Co5Pt2 (C2/m), (001) surface, 11.4 Å film by r²SCAN => mean distance to the closest neighbouring atom 2.467 Å, distance between the top and bottom atomic planes of the slab 10.14 Å, minimum nearest-neighbour distance 2.361 Å
Ca3GeN3 (R-3), neutral N vacancy, 28-atom cell, from the pure elements by LDA (remark: doubtful: it includes the strain energy of another functional's geometry) => formation energy 2.59 eV
CrCo5 (C2/m, No. 12) by MEAM (force field) => incompressibility 196 GPa
YGaAl2 (P4/mmm), Zn substituting for Al, 1 in 16 by HSE => average DOS within approximately ±0.4 eV of the Fermi level 0.287 states/eV per atom
Sc8Te (P-62m, No. 189), neutral missing Sc atom (v_Sc) (13-fold site), 27-atom cell by GGA-PBEsol => average DOS within approximately ±0.4 eV of the Fermi level 1.283 states/eV per atom
Ag2BiO4 (I41/a, No. 88) by r²SCAN => average DOS within approximately ±0.4 eV of the Fermi level 0.484 states/eV per atom
Nb2O5 (C2/m, No. 12) by PBEsol+SOC (remark: doubtful: a label or description may not fit the structure that was computed) => hole effective mass (harmonic mean over directions) 1.177 m_0
SnPb5SeS5 (Pm) by PET-OMat-S (machine-learned potential) => heat of formation -0.53 eV/atom
CuAgZnSiSe2Te2 (C2, No. 5) by HSE => density 5.494 g/cm^3, mean distance to the closest neighbouring atom 2.454 Å, lattice parameter a 8.162 Å, unit-cell parameter b 11.97 Å, cell length c 5.819 Å, ∠(a, c) of the conventional cell 133.9 degrees
Sr3CaZn4 (P4/mmm, No. 123) by r²SCAN => average DOS within approximately ±0.4 eV of the Fermi level 0.680 states/eV per atom
Ti4Ru5Ge (P4/mmm, No. 123) by r²SCAN => volume 14.2 Å^3/atom
SrAuSi (P-3m1, No. 164) by HSE => average DOS within approximately ±0.4 eV of the Fermi level 0.558 states/eV per atom
Zn7SSe6 (Imm2, No. 44), neutral antisite S on the Se sublattice (S_Se) (site 2 of 3), 28-atom cell, from the pure elements by MS2 (remark: doubtful: it includes the strain energy of another functional's geometry) => formation energy -0.18 eV
SrMgPd2Ga (I-4m2, No. 119) by HSEsol => average DOS within approximately ±0.4 eV of the Fermi level 0.388 states/eV per atom
Sc2S3 (Fddd), Ge substituting for S (site 2 of 2), 1 in 24 by r²SCAN => total spin magnetic moment of the cell 2 Bohr magnetons, maximum site-projected spin moment 0.712 Bohr magnetons
Lu2Zr2O7(010) surface (C2/m, No. 12), 9.2 Å film by HSE => calculated E_gap 4.98 eV
Hf2Si (I4/mcm, No. 140), substitutional Na on the Si site (Na_Si), 1 in 8 by MVS => average DOS within approximately ±0.4 eV of the Fermi level 0.410 states/eV per atom
NbW2(10-10) surface (P-3m1, No. 164), 15.6 Å film by GGA-PBEsol => workfunction 4.27 eV
D03 Mg3Y by HSE => average DOS within approximately ±0.4 eV of the Fermi level 0.388 states/eV per atom
Ba3Zn3Ga (P-1), Sr substituting for Ba (7-fold site), 1 in 12 by r²SCAN => energy of substitution -0.04 eV
RbMnCl2Br (I4/mcm, No. 140), neutral missing Mn atom (v_Mn), 40-atom cell, from the pure elements by r²SCAN => formation energy 3.82 eV
La2NBi(100) surface (P4/nmm, No. 129), 11.9 Å film by r²SCAN => ionization energy 2.85 eV
Mg2YCu2Ge2(11-20) surface (R-3m, No. 166), 10.5 Å film by MACE-MPA-0 (machine-learned potential) => surface energy per unit area 1.02 J m⁻²
CoIrGeSi3 (Cm, No. 8) by GGA-PBEsol => average DOS within approximately ±0.4 eV of the Fermi level 0.362 states/eV per atom